* C16H20N10O8Zn (space group P-1): r2SCAN+rVV10 minimum O–H interatomic distance 0.98 Å, minimum C–H interatomic distance 1.08 Å, minimum C–O interatomic distance 1.24 Å, shortest N–N bond length 1.31 Å, minimum C–N interatomic distance 1.33 Å, shortest C–C bond length 1.39 Å
* SrCu3Ga2 (space group P6/mmm): r2SCAN meta-GGA minimum Cu–Ga interatomic distance 2.53 Å, minimum Sr–Ga interatomic distance 3.14 Å
* LaSn2Bi (space group P4/mmm, #123): r2SCAN+rVV10 minimum La–Bi interatomic distance 3.37 Å, shortest Sn–Sn bond length 3.37 Å
* Nb12MoIn3 (space group Pmmm, #47): r2SCAN meta-GGA shortest Nb–Nb bond length 2.49 Å, minimum Nb–Mo interatomic distance 2.87 Å, minimum Nb–In interatomic distance 2.95 Å
* LaMn4Ge6 (space group Cm): r2SCAN meta-GGA minimum Mn–Ge interatomic distance 2.35 Å, minimum La–Ge interatomic distance 3.23 Å
* La3RuPt2Sn3 (space group P-62m, #189): r2SCAN meta-GGA minimum Ru–Sn interatomic distance 2.80 Å, minimum Pt–Sn interatomic distance 2.95 Å, minimum La–Pt interatomic distance 3.12 Å
* ScMoFe (space group Imma, #74): r2SCAN meta-GGA shortest Mo–Mo bond length 2.56 Å, minimum Mo–Fe interatomic distance 2.60 Å, minimum Sc–Fe interatomic distance 3.02 Å
* CsNaTl2Cl4 (space group Imma, #74): r2SCAN+rVV10 minimum Na–Cl interatomic distance 2.89 Å, minimum Tl–Cl interatomic distance 3.11 Å, minimum Cs–Cl interatomic distance 3.28 Å